spinel GeCu2O4, Mo_Cu center, 1 in 8 by r²SCAN (remark: doubtful) => substitution energy E_sub -1.12 eV
tetragonal Ta2Co in I4/mcm, Nb_Ta center, 1 in 16 by GGA-PBEsol => substitution energy E_sub 0.11 eV
trigonal Mg3Zn3Se4Te2 in P3m1, As_Te center (site 1 of 2), 1 in 6 by r2SCAN+D4 (remark: doubtful: the moment doesn't fit the electron count, so bands are partly filled on this k-mesh) => net magnetic moment of the simulation cell (spin only) 0.555 Bohr magnetons, maximum local spin moment 0.079 Bohr magnetons
Al2Se2Te in I41md by r²SCAN => hole effective mass (harmonic mean over directions) 1.578 m_e, arithmetic mean of the Voigt and Reuss shear moduli 19.31 GPa, polycrystalline Young's modulus (Hill) 46.73 GPa, c11 62.88 GPa, c12 11.07 GPa, c13 12.60 GPa
hexagonal Lu2O2Se(11-20) surface in P6_3/mmc, 3.7 Å film by HSE => mean nearest-neighbour distance 2.221 angstrom, film thickness t from the outermost nuclear positions 2.535 angstrom, minimum distance between any two atoms 2.075 angstrom
orthorhombic Y2Au(010) surface in Pnma, 14.7 Å film by GGA-PBEsol => work function φ 3.35 eV
hexagonal CaZnGe in P6_3/mmc, Cu_Zn center, 1 in 8 by r²SCAN => substitution energy E_sub 0.21 eV
AgIn in P21/m, (100) surface, 6.5 Å film by LDA => work function φ 4.14 eV
wolframite-type InVO4 in P2/c, Na_In center, 1 in 4 by HSEsol => theoretical widest gap in the density of states around E_F 2.262 eV, theoretical gap between the highest occupied and lowest unoccupied levels 2.262 eV, net magnetic moment of the simulation cell (spin only) 2 Bohr magnetons, maximum local spin moment 0.718 Bohr magnetons
ScHfRuNi in F-43m, Mn substituting for Ru, 1 in 8 by r²SCAN => lattice constant a 6.361 angstrom, mean dopant–neighbour distance over the 8 closest atoms 2.722 angstrom, volumetric strain based on volume per atom -0.589 %
orthorhombic VZn3Pt5 in Imm2 by r²SCAN (remark: doubtful: the cells may be in different spin or electronic states, so their differences needn't come from the stated change) => lattice constant a 3.658 angstrom, b-axis length 8.423 angstrom, c-axis length 8.471 angstrom
Ba4In2TeSe7 in P1 by GGA-PBEsol => enthalpy of formation -1.33 eV/atom